{"formula": "In2Ga2STeSe2", "sg": "Pm", "xc": "MGGAC", "conduction-band effective mass [m_e]": 0.31}